DFT results

1. ZnO(0001) (wurtzite, hydroxylated, 5.6 bridging OH/nm²), surface O atom (bonded to 2 Zn, and to In of the adsorbate; 0.2 Å above the adsorbate-free surface's top heavy atom) beside the adsorbed product of the step O-InMe2* + H2O → O-InMe(OH)* + CH4 (earlier: InMe3 binds at O-H and loses Me as CH4), adsorbed at a surface density of 0.92 × 10¹⁴ per cm²: r2SCAN ΔSCF on r2SCAN+rVV10 geometries (remark: its lab check passed, but had no case like this; the slab has an unscreened polarization field; the slab's own field lowers the top's lines by roughly 0.2 eV against the substrate's; the product may have lower forms) O 1s XPS binding energy referred to the vacuum level of the surface before adsorption and calibrated to a single measured peak 532.40 eV, O 1s binding energy shift relative to the substrate peak -0.88 eV, initial-state contribution to the substrate-referenced oxygen 1s binding-energy shift -0.86 eV
2. gas-phase dissociation InMe(dmae) → InMe + dmae, dmae: 2-dimethylaminoethoxo: PBE0-D3(BJ)//ωB97X-D3(BJ) (remark: not checked against measurements) D_0 2.22 eV
3. Ca-substituted perovskite SrTiO3 (4 Ca on Sr sites per 8 formula units), one quasi-random cell, (110) film clamped to the lattice of SrRuO3, space group P1, pseudocubic axes a ≤ b: r2SCAN+rVV10 (remark: not checked against measurements; the perovskite cell's tilts and polarity may come from its cation order; functionals give different space groups; for one orientation of the dopants; the cell is polar, so this may be a frozen ferroelectric's response; omits the quantum motion that keeps real SrTiO3 non-polar; includes local shifts around the defects) formal-charge ionic polarization 28.0 μC/cm2
4. a 6-atom Mo cluster on hydroxylated monoclinic HfO2(-111), with 2.3 terminal OH and 2.3 bridging OH per nm², lowest form found, unreacted with the surface: r2SCAN+rVV10 (remark: this method missed its lab check; rests on an intact structure that is metastable against reacting with the surface) cluster binding energy per atom vs. separated adatoms on the surface (positive = bound) 2.23 eV, dissociation energy for loss of one atom as an isolated adatom 3.05 eV, formation energy per atom relative to the bulk metal 2.43 eV, binding energy per atom relative to free atoms (positive = bound) 3.55 eV, ΔE of fission into supported clusters of size 4 and 2 3.40 eV, ΔE of fission into supported clusters of size 3 and 3 3.76 eV
5. N_O defect in a-In-Zn-O (In/Zn = 2/1), fourfold O site in the pristine host with Zn at 1.98 Å and In at 2.12, 2.12 and 2.59 Å, E_F = E_C, ½N2 and ½O2 as references: HISS (remark: a learned potential made the glass; not checked against measurements, and a related check on crystals missed; one site in one model) E_f (q = +1) 5.82 eV, E_f (q = -1) 4.07 eV
6. SiH3OH(a) → SiH2OH(a) + H(a) on the Si-terminated (110) face of Mo5Si3: harmonic transition-state theory on RPBE//rev-vdW-DF2 (remark: only an estimate, as no saddle converged) log10(k_1/s⁻¹), forward step, T = 200 °C 9.6, log10(k_1/s⁻¹), forward step, T = 300 °C 10.2, log10(k_1/s⁻¹), forward step, T = 400 °C 10.6, log10 of the reverse rate coefficient in s⁻¹ per surface site at 300 °C, for unit coverages of the reacting species 4.5, log₁₀ of the surface reaction probability per collision from the gas phase at 300 °C -1.1
7. gaseous Pd(OAc), name: (acetato)palladium: ωB97X-D3(BJ) Hirshfeld charge on Pd 0.49 e, Hirshfeld charge on the acetato ligand -0.49 e, Hirshfeld ρ_s(Pd) 0.81, Hirshfeld spin population on the acetato ligand 0.19
8. initially bare Pd(110), after adsorbing 4.7 Cl per nm², removal of one surface atom as Pd(g), 0.86 nm² cell: RPBE//r2SCAN+rVV10 (remark: not checked against measurements; an upper bound; its electronic state is in doubt; r2SCAN+rVV10's magnetism here may be an artefact) minimum removal energy over the sites sampled, any ligands coming from the surface 3.36 eV
9. CH3CH2OH* → CH3CH2O* + H* on ethylbenzene-precovered Ru(0001) (1.3 molecules/nm²), 1.59 nm² cell, PhEt: ethylbenzene: rev-vdW-DF2 oxygen-hydrogen distance in the activated complex (bond being broken) 1.42 Å, rigid-slab imaginary frequency at the first-order saddle point, given as a positive number 1165 cm⁻¹, Q_ads^TS (Bader, net) -0.40 e, E_ZPE(TS) − E_ZPE(IS) -0.24 eV
10. NiSi (space group Pnma), self-supporting film (orientation (001), thickness 0.84 nm), atomic layers: 12, termination: Si on Ni (both surfaces), as-cut outer layer spacing: 0.59 Å, adsorbate: O (ordered, top surface), coverage: 5.9 atoms/nm², temperature: 300 K, current direction: [010]: PBEsol on rescaled r2SCAN geometries (remark: not checked against measurements) width-normalised ballistic conductance for a chemical potential shift of -0.2 eV 4.48 G₀/nm, width-normalised ballistic conductance for a chemical potential shift of -0.1 eV 4.94 G₀/nm, width-normalised ballistic conductance for a chemical potential shift of +0.1 eV 5.87 G₀/nm, width-normalised ballistic conductance for a chemical potential shift of +0.2 eV 6.10 G₀/nm
11. amorphous Ga-Zn-O with Ga:Zn = 2:1, O atom (bonded to 3 Ga; 3.20 Å from the defect) at an O vacancy holding one H (charge -1; as H on metal; the missing O was bonded to 2 Ga and 1 Zn; nearest metals Ga at 1.4 Å, Zn at 1.5 Å, Ga at 2.1 Å, Zn at 3.1 Å and Ga at 3.3 Å): HSE06 on r2SCAN geometries (remark: such values missed their lab check; a learned potential made the glass; metals trap two of the electrons, and in HSE06 such forms are almost never as stable as charge +1) C_Q (e²qQ/h) of ¹⁷O 5.77 MHz
12. bare Cu(111) slab, one impact of a neutral 25 eV H atom, launched straight down at a 0 K slab, toward a spot 0.1 Å from the highest Cu atom, on a line 0.10 Å from a top Cu and 1.36 Å from another Cu 2.1 Å below the top: r2SCAN molecular dynamics (remark: the pseudopotentials make the closest collision's repulsion too high; one trajectory, not a mean; leaves out the loss to the electrons, which may be larger) final KE of the retained atoms (t = 82 fs) 0.54 eV, potential-energy increase ΔE_p in the final frame, at 82 fs 0.90 eV, energy lost to the surrounding solid (modeled as damping) by the end of the simulation at 82 fs 0.00 eV
13. dried amorphous SiO2, with strained, exposed Si and 1.4 free OH per nm², reaction MoCl5 → MoCl4* + Cl* at a full inhibitor layer of (dimethylamino)trimethylsilane (bound by SiMe3(NMe2) → SiC3H9* + C2H6N*; 0.7 per nm²), 1.45 nm² cell, gas at 10 Pa: transition-state theory on HSE06-D3(BJ)//r2SCAN+rVV10 (remark: not checked against measurements; one patch of a glass that a learned potential made; the product can fall back, so it assumes a further step that takes 1 s; the slab has a lower form; with estimated vibrations) log10 of the net rate per site in s⁻¹ at 250 °C, ignoring competing reactions -2.5, log10 of the net rate per site in s⁻¹ at 400 °C, ignoring competing reactions -2.9, log10 of the net rate per site in s⁻¹ at 550 °C, ignoring competing reactions -4.7
14. non-crystalline In–Ga–Zn oxide with [In]:[Ga]:[Zn] = 2:1:1, In atom (neighbours O at 2.04, 2.04, 2.18, 2.18 and 2.29 Å; nearest metal Zn at 2.92 Å; 2.57 Å from the defect) at interstitial H (charge +1; as a hydroxyl; nearest metals In at 2.6 Å, Ga at 2.6 Å, In at 2.7 Å, Ga at 2.8 Å and In at 2.8 Å): LAK on r2SCAN geometries (remark: such values missed their lab check, which had only other elements; a learned potential made the glass) ¹¹⁵In C_Q -289 MHz, asymmetry parameter η of the electric field gradient tensor 0.62
15. zinc blende InP (space group F-43m), H replacing P (H_P), charge state +2, off-center H, free-carrier scattering neglected: HSE06 (partly with r2SCAN force constants) + T-matrix and Boltzmann transport (remark: the same calculation in r2SCAN missed its lab check on dopants that give free carriers; the defect's scattering is probably a little low) defect concentration giving Δκ_L/κ_L,0 = −10% at 300 K 4.5e+17 per cm³, defect concentration giving Δκ_L/κ_L,0 = −50% at 300 K 1e+19 per cm³
16. gaseous RhH, name: rhodium monohydride: ωB97M-V//ωB97X-D3(BJ) (remark: the singlet is spin-contaminated, so the true gap may differ much) relative electronic energy of the singlet (triplet = 0) 0.16 eV
17. Mo-substitutional Fe in freestanding ML 2H-MoS2: rev-vdW-DF2 (remark: a lower bound, as the guest's own compounds aren't counted; not checked against measurements) formation energy at q = 0 under molybdenum-rich conditions with body-centered cubic iron as the Fe source 3.00 eV, formation energy at q = 0 under sulfur-rich conditions with body-centered cubic iron as the Fe source 0.33 eV
18. in-plane H diffusion at the Rh(111)/TiN(111) coincidence interface (Ti-terminated TiN), 16:13 lattice match, 13.9° rotation, strains of -0.4% and -0.4% in TiN: PBEsol (remark: the same calculation in r2SCAN missed its lab check; an idealized interface) [-101] diffusion activation energy, migration plus any defect formation 0.60 eV, [1-21] diffusion activation energy, migration plus any defect formation 0.60 eV, activation energy difference relative to bulk diffusion, along the easiest direction 0.12 eV, segregation-corrected activation energy difference, Q_gb + E_seg − Q_bulk (easiest direction) -0.20 eV
19. solid Ta2(OiPr)8(OMe)2, molecular crystal, space group P-1, Z = 1 in the primitive cell: r2SCAN+rVV10//rev-vdW-DF2 (remark: the same calculation in rev-vdW-DF2 missed its lab check on differences between like compounds; melting and decomposition are ignored; a very soft mode may overstate the entropy and pressure) log10(p_vap/Pa) at 25 °C -6.6, log10(p_vap/Pa) at 100 °C -1.2, log10(p_vap/Pa) at 150 °C 1.4, log10(p_vap/Pa) at 200 °C 3.4, equilibrium sublimation temperature at p = 1 Torr 441 K
20. gaseous RhF4⁺, singlet, cation of: rhodium tetrafluoride: ωB97X-D3(BJ) (remark: a ground state's spin is unsure) E_ZPE 0.227 eV, lowest harmonic vibrational frequency 69 cm⁻¹, highest harmonic frequency 768 cm⁻¹
21. gas-phase reaction CoCp(chd) + H2 → CoH(chd) + CpH, chd: 1,3-cyclohexadiene: PBE0-D3(BJ) transition-state imaginary wavenumber (magnitude) 942 cm⁻¹, length of the cleaving H-H bond at the saddle point 1.290 Å, internuclear distance of the partially broken Co-C bond in the activated complex 2.379 Å, d(C-H) of the forming bond in the transition state 1.387 Å, d(Co-H) of the forming bond in the transition state 1.479 Å
22. silicon (100) surface, initially bare with p(2×2) buckled dimers, with 5.1 × 10¹⁴ H atoms/cm² adsorbed, 1.18 nm² slab cell: r2SCAN+rVV10 (remark: this method missed its lab check on level shifts) highest occupied energy level of the slab with respect to vacuum -5.16 eV, lowest unoccupied state of the slab, referenced to the vacuum level -4.13 eV
23. α-GeTe (space group R3m), N replacing Te (N_Te): DD-RSH-CAM shortest N–Ge separation, defect charge -1 1.92 Å, off-centre displacement of the N atom at charge -1 0.84 Å
24. splitting of cyclo[C(CH2CH3)(O)CHCHCHCH] into an ethylcyclopentadienyl ligand and atomic oxygen (all adsorbed) on the (211) face of iridium: harmonic transition-state theory on RPBE//rev-vdW-DF2 log10(k_1/s⁻¹), forward step, T = 200 °C -2.7, log10(k_1/s⁻¹), forward step, T = 300 °C 0.1, log10(k_1/s⁻¹), forward step, T = 400 °C 2.0, log10 of the reverse rate coefficient in s⁻¹ per surface site at 300 °C, for unit coverages of the reacting species -8.3
25. gaseous CBrI, name: bromoiodomethylene: binary-encounter-Bethe (BEB) theory on Hartree-Fock orbitals with an ωB97M-V threshold (remark: not checked against measurements) total ionization cross section at an incident electron energy of 10 eV 0.168 Å², total ionization cross section at an incident electron energy of 12 eV 0.969 Å², total ionization cross section at an incident electron energy of 15 eV 2.66 Å², total ionization cross section at an incident electron energy of 20 eV 5.40 Å², total ionization cross section at an incident electron energy of 30 eV 8.60 Å², total ionization cross section at an incident electron energy of 50 eV 10.7 Å²
26. the reaction CH3C(CH)OH* → CH3C(C)OH* + H* on Rh(211): harmonic transition-state theory on RPBE//rev-vdW-DF2 log10(k_1/s⁻¹), forward step, T = 200 °C 8.0, log10(k_1/s⁻¹), forward step, T = 300 °C 8.9, log10(k_1/s⁻¹), forward step, T = 400 °C 9.5, log10 of the reverse rate coefficient in s⁻¹ per surface site at 300 °C, for unit coverages of the reacting species 7.9
27. wurtzite AlN doped with 16.7% B on the cation sites, (0001) thin film, in-plane biaxial strain -1%, one Al40B8N48 quasirandom supercell, homogeneous ferroelectric switching along the path through the planar h-BN-like configuration: r2SCAN P_s along c (ΔP/2) 147.4 μC/cm2
28. a-InGaZnO4 (low density, 5.24 g/cc), Zn atom (bonded to 3 O; to 4 O without the defect; 2.60 Å from the defect) at an O vacancy (charge 0; the missing O was bonded to 1 In, 1 Ga and 1 Zn; nearest metals In at 1.4 Å, Ga at 1.4 Å, Zn at 2.6 Å, Zn at 3.4 Å and Zn at 3.5 Å): LAK on r2SCAN geometries (remark: such values missed their lab check; a learned potential made the glass) ⁶⁷Zn quadrupole coupling constant (C_Q) 55.3 MHz
29. Bi2Ir2O7 (space group Fd-3m), r2SCAN structure: HSE06 + Boltzmann transport with a constant mean free path (remark: the same calculation in r2SCAN missed its lab check) ordinary Hall coefficient R_0 in the weak-field limit at 295 K (negative for electron-like carriers) 4.07 ×10⁻¹⁰ m³/C
30. gas-phase reaction Ti(iPr)4 → TiH(iPr)3 + propene: transition-state theory on PBE0-D3(BJ) (remark: not checked against measurements; the saddle lies below the separated products) log10 of the high-pressure-limit unimolecular rate constant k∞ in s⁻¹ at 200 °C -1.1, log10 of the high-pressure-limit unimolecular rate constant k∞ in s⁻¹ at 300 °C 1.4, log10 of the high-pressure-limit unimolecular rate constant k∞ in s⁻¹ at 400 °C 3.2
31. aqueous cleavage of the Hf-O bond of Hf(OH)3-OTi(OH)3 (a cluster model of doped or mixed HfO2) by HF with H3O⁺, reactants plus 3 explicit H2O, preformed etchant complex conc. 1 M, incoming group attaches to the metal first: r2SCAN-D4/SMD//B3LYP-D4 (remark: this method missed its lab check; includes the metal's uptake of water; the metal may hold too few waters; forms with a further bridge, which can be much lower, were left out) Gibbs energy change ΔG for forming the prereaction complex from the separated reactants at 25 °C -86.7 kJ/mol, Gibbs free energy of the first transition state (Hf-F bond formation) relative to the separated reactants at 25 °C -46.9 kJ/mol, G(first intermediate) − G(separated reactants) at 25 °C (intermediate with the bond intact and a new non-water group on the metal) -118.9 kJ/mol, G(INT2) − G(separated reactants) at 25 °C (bond intact, new non-aqua ligand on the metal) -71.9 kJ/mol, G(product complex) − G(separated reactants) at 25 °C -80.9 kJ/mol
32. clean Ge(001)-2×1, reaction Bi (adatom) + Ge (top layer) → Bi (top layer) + Ge (adatom) (an adatom's exchange into the top layer), 2.56 nm² cell: HSE06-D3(BJ)//r2SCAN+rVV10 (remark: not checked against measurements) ΔE_rxn -0.03 eV